DFT results

rhombohedral ordered Ge₂.₅Si₁.₅C (R3m), (112̄0) surface plane, 5.4 Å thin film
functional: DFT (PBEsol)
vacuum work function: 4.7 eV

orthorhombic ordered Sn₀.₅Ge₀.₅S (Pmc2₁), 2D sheet, 2 ML
functional: HSE06@PBE
remark: doubtful
ionization potential: 4.7 eV

hexagonal CCaFKO₃ (P6̄m2), (112̄0) surface plane, 5.2 Å thin film
functional: DFT (PBE)
specific surface energy: 0.4 J/m^2

ZrTi2N3 (P-3m1), neutral N vacancy (next to 6 Ti), 24-atom cell, from the pure elements
functional: PET-OMAD-S (machine-learned potential)
energy of formation: 2.8 eV

orthorhombic BaCl2 (Pnma), (010) surface, 7.0 Å film
functional: PET-MAD-S 1.6 (machine-learned potential)
specific surface energy: 0.4 J/m^2

cubic NiTi₂ (Fm3̄m), (111) surface plane, 13.3 Å thin film
functional: DFT (PBEsol)
density of states N(E) averaged over approximately EF ± 0.2 eV: 1.707 states/eV per atom

CdCl2-type nickel chloride, 2D sheet, 2 ML
functional: LDA+U
maximum local spin moment: 1.658 μ_B

rhombohedral ordered Mg₀.₅Zn₀.₅O (R3m), (112̄0) surface plane, 6.5 Å thin film
functional: DFT (PBE)
remark: doubtful: it includes the strain energy of another functional's geometry
specific surface energy: 1.2 J/m^2

C15 ZrV2 (Fd-3m)
functional: optB86b-vdW
density of states N(E) averaged over approximately EF ± 0.4 eV: 1.838 states/eV per atom

Pb2Cd2SeS3 (I4/mmm)
functional: DFT (PBE)
computed E_gap: 0.0 eV

OsGa3 (P42/mnm), (001) surface, 10.1 Å film
functional: DFT (PBEsol)
⟨dNN⟩: 2.462 Å
separation of the film's two opposite outermost atomic planes: 9.658 Å
min. internuclear distance: 2.422 Å

orthorhombic CGeSi₂ (Pmn2₁), (100) surface plane, 8.4 Å thin film
functional: DFT (PBEsol)
electron affinity (EA): 4.6 eV